{"compound": "monoclinic HfO2", "space_group": "P21/c, no. 14", "system": "palladium-on-hafnium substitution, N↑ − N↓ equivalent to 0 μB at q = -2 and 1 μB at q = -3", "method": "r2SCAN", "remark": "the host also self-traps holes; such barriers missed their lab check, and real ones can be far lower", "classical capture barrier from the configuration-coordinate curves (hole capture at charge -3) [eV]": 1.61, "Marcus capture barrier (hole capture at charge -3) [eV]": 1.38}